2×1-reconstructed Si(001), otherwise H-terminated, reaction CH3* + H* → CH4(g) (recombinative desorption) at neighbouring atoms of two dimers in one row (Si-CH3 and Si-H), 2.36 nm² cell | r2SCAN+rVV10 (remark: this method missed its lab check on barriers; a state with two lone dangling bonds may have a lower, spin-polarized form) | activation barrier: 3.09 eV | reverse barrier (from the adsorbed products): 1.11 eV